Calculated properties

Mo3WSi8 (Immm), (010) surface, 11.8 Å film
functional: PBE
mean distance to the nearest neighbour: 2.563 Å
distance between the film's outermost nuclei: 10.29 Å
shortest distance between two atoms: 2.515 Å

TiSn2Se6 (C2/m, #12), sheet, 2L
functional: PBE+D3(BJ)
mean distance to the nearest neighbour: 2.632 Å
height between the outermost atoms: 9.371 Å
mean spacing of the layers: 5.993 Å

BiSbSe3 (Pnma), (100) surface, 17.4 Å film
functional: PBE
mean distance to the nearest neighbour: 2.720 Å
shortest distance between two atoms: 2.588 Å

Ga5N2P2As (R3m, #160), (11-20) face, film thickness 7.2 Å
functional: LDA
mean distance to the nearest neighbour: 2.067 Å
distance between the film's outermost nuclei: 6.573 Å
shortest distance between two atoms: 1.853 Å

GeSb2Se2Te2 (Cm, #8), sheet, 1-layer
functional: rVV10
mean distance to the nearest neighbour: 2.853 Å
height between the outermost atoms: 11.38 Å
lattice constant a: 4.179 Å
lattice constant b: 7.215 Å

Si2COS (Cc, #9), (010) face, film thickness 6.2 Å
functional: PBEsol
mean distance to the nearest neighbour: 1.782 Å
distance between the film's outermost nuclei: 5.335 Å
shortest distance between two atoms: 1.629 Å

SnGeSe2 (Pmc21), sheet, 3 layers
functional: rev-vdW-DF2
mean distance to the nearest neighbour: 2.637 Å
height between the outermost atoms: 14.10 Å
mean spacing of the layers: 5.639 Å

InGa2Al2Sb5 (R3m), (11-20) surface, 4.5 Å film
functional: PBE
mean distance to the nearest neighbour: 2.667 Å
distance between the film's outermost nuclei: 3.146 Å
shortest distance between two atoms: 2.643 Å